| Compound | Space group | System | Method | Remark | Result |
|---|---|---|---|---|---|
| HfO2:(Si,Ce) in the polar Pca2₁ phase, on 3.12% and 3.12% of cation sites respectively | - | no applied stress, one SQS realization with cell contents Hf30SiCeO64 | LDA | - | mean static permittivity (at fixed strain) 22.3; static permittivity along the long axis a (at fixed strain) 19.5; static permittivity along b (at fixed strain) 24.4; static permittivity along the polar axis c (at fixed strain) 22.9 |
| gaseous Zn(CF3) | - | name: (trifluoromethyl)zinc | G0W0@ωB97X-D3(BJ)//ωB97X-D3(BJ) | not checked against measurements | binding energy of occupied level 7 (counted from the highest, with levels of like energy grouped) 17.5 eV; binding energy of occupied level 8 (counted from the highest, with levels of like energy grouped) 17.9 eV; binding energy of occupied level 9 (counted from the highest, with levels of like energy grouped) 18.8 eV; binding energy of occupied level 10 (counted from the highest, with levels of like energy grouped) 19.2 eV; binding energy of occupied level 11 (counted from the highest, with levels of like energy grouped) 19.5 eV; binding energy of occupied level 12 (counted from the highest, with levels of like energy grouped) 22.8 eV |
| Ge DB backed by three Ge atoms near the Ge(110)/GeO2 interface | - | 0.9 Å into the Ge from interface 1, total charge 0, reaction: Ge• + H2 → Ge-H + H | r²SCAN+rVV10 + transition-state theory with a kT/h prefactor | one path at one site in one model; the released atom ends up bonded, not free; may include a change elsewhere in the stack; not checked against measurements | log10 of the zero-point-corrected forward rate per second (at 125 °C) 4.3; log10 of the zero-point-corrected forward rate per second (at 400 °C) 8.0; log10 of the zero-point-corrected reverse rate per second (at 125 °C) 6.4; log10 of the zero-point-corrected reverse rate per second (at 400 °C) 9.3 |
| HCOOH* → COOH* + H* on Mo(321) precovered with 1.2 C6H6/nm² | - | surface cell area 1.67 nm² | harmonic transition-state theory on rev-vdW-DF2 | this method missed its lab check on clean surfaces' barriers | log10 of the forward rate constant in s⁻¹ (200 °C) 10.8; log10 of the forward rate constant in s⁻¹ (300 °C) 11.2; log10 of the forward rate constant in s⁻¹ (400 °C) 11.4; log10 of the backward rate constant in s⁻¹ (300 °C, per site at unit coverages) 4.7 |
| monoclinic HfO2 | P21/c | N on O's site next to Ti on Hf's site, charge +3, on the O site with 3 Hf at 2.04 to 2.14 Å, atom: O with 1 N at 1.46 Å, 1 Ti at 1.97 Å and 2 Hf at 2.40 to 2.75 Å, 1.5 Å from the defect | HSE06 ΔSCF on r²SCAN geometries | such values missed their lab check | core-level O 1s binding-energy shift (relative to the same site in the perfect crystal) 3.07 eV; core-level O 1s binding-energy shift (relative to the mean over O's sites in the perfect crystal) 2.81 eV |
| Ga-Zn-O in the amorphous phase (Ga:Zn at. ratio 5:1) | - | Ga atom (bonded to 4 O at 1.79 to 1.88 Å), undefected host, quenched structure no. 3 | r²SCAN | such values missed their lab check; a learned potential made the glass | quadrupole coupling C_Q of ⁷¹Ga 14.7 MHz; field-gradient asymmetry η 0.09 |
| CH2CHCC* + O* → CHCHCC* + OH* step on the (100) surface of Rh | - | - | harmonic transition-state theory on rev-vdW-DF2 | this method missed its lab check on barriers | log10 of the forward rate constant in s⁻¹ (200 °C, per site at unit coverages) -0.3; log10 of the forward rate constant in s⁻¹ (300 °C, per site at unit coverages) 2.0; log10 of the forward rate constant in s⁻¹ (400 °C, per site at unit coverages) 3.6; log10 of the backward rate constant in s⁻¹ (300 °C, per site at unit coverages) 1.5 |
| In-Zn-O in the amorphous phase (In:Zn at. ratio 2:1) | - | O atom (bonded to 3 In at 2.08 to 2.13 Å), undefected host, quenched structure no. 8 | r²SCAN | such values missed their lab check; a learned potential made the glass | quadrupole coupling C_Q of ¹⁷O 3.49 MHz; field-gradient asymmetry η 0.55 |
| conversion of adsorbed N2H4 to 2 NH2 adsorbates on acac/Ir(111) at a surface ligand density of 3.1 nm⁻² | - | 1.61 nm² cell, acac: acetylacetonate | harmonic transition-state theory on RPBE//rev-vdW-DF2 | the layer has a lower arrangement that the search missed; the search may have missed a lower arrangement of the layer; any barrier to entering the layer is left out | log10 of the reaction probability per collision from the gas (300 °C, if the layer doesn't block it) -12.4 |
| In-Zn-O in the amorphous phase (In:Zn at. ratio 1:2) | - | O atom (neighbours Zn at 2.02 Å (which has 4 O), In at 2.14 Å (6 O), In at 2.18 Å (6 O)), defect-free, melt-quenched sample 5, broadened by 1 eV, energy scale aligned to the experimental peak of ZnO | r²SCAN with a full core hole | such values missed their lab check; a learned potential made the glass | onset of the O K-edge absorption (where the cross-section reaches 0.25 Mb) 531.05 eV; centroid of the O K-edge absorption (over 528 to 548 eV) 538.22 eV; peak energy of the O K-edge absorption (1st of 4 peaks) 532.9 eV; peak energy of the O K-edge absorption (2nd of 4 peaks) 538.5 eV; peak energy of the O K-edge absorption (3rd of 4 peaks) 541.8 eV; peak energy of the O K-edge absorption (4th of 4 peaks) 546.8 eV |
| Ru(CO)4 adsorbed on the Al/Ru-terminated RuAl(110) surface | - | - | rev-vdW-DF2 | a bond is so stretched that an adsorbate may be little more than its pieces; a ligand is bound by another atom than usual | longest C-O bond length within the adsorbate 1.24 Å; Ru-O bond length within the adsorbate 2.21 Å |
| H2O_ads + O_ads → 2 OH_ads on Ru(10-15) pre-covered with 8.9 O per nm² | - | surface cell area 1.35 nm² | optB88-vdW//rev-vdW-DF2 | the same calculation in rev-vdW-DF2 missed its lab check on clean surfaces' barriers; the layer rearranges into a higher form than its reference, and a lower one may exist; the search may have missed a lower arrangement of the layer | activation barrier from the separately adsorbed reactants 0.43 eV; reverse activation barrier from the separately adsorbed products 0.53 eV; energy of the transition state less that on the clean surface, both relative to the gas 1.04 eV |
| C6H5NH2 on clean Re(0001) | - | adsorbed as the whole molecule, 0.95 per square nanometre | r²SCAN+rVV10 | - | net Bader charge on the adsorbate -0.60 e; work function change on adsorption -1.51 eV |
| elementary step AlBr2* → AlBr* + Br* on D0₂₃-type ZrAl3(110) with Al termination | - | - | RPBE//rev-vdW-DF2 | - | activation barrier from the adsorbed reactant 0.21 eV |
| Cl on O's site in a stack of amorphous HfO2 between Ru(0001) electrodes | - | 8.6 angstrom from the electrode's outer atomic plane at interface no. 1, inside non-crystalline HfO2, bonding partners 3 Hf, 10.5×10¹³ per square centimetre | r²SCAN | one site in one model | number of Bader electrons that the electrode gains from the defect 0.38; Bader charge of the Cl atom -0.73 e; length of the Cl atom's shortest bond, to Hf 2.600 Å |
| Si–N bond-breaking reaction of Si(OH)2F-NHSiH3 (a cluster representing silicon nitride) with HF and HCl in water | - | 1 M pre-complexed etchant, +3 explicit H2O, associative route | ωB97M-V/SMD//B3LYP-D4 | this method missed its lab check | Gibbs energy of the reactant complex relative to the separated reactants (25 °C) 19.5 kJ/mol; Gibbs energy of the first transition state relative to the separated reactants (Si-F forms, 25 °C) 29.9 kJ/mol; Gibbs energy of the intermediate relative to the separated reactants (adduct, 25 °C) -25.5 kJ/mol; Gibbs energy of the second transition state relative to the separated reactants (Si-N breaks, 25 °C) -15.8 kJ/mol; Gibbs energy of the product complex relative to the separated reactants (25 °C) -67.8 kJ/mol |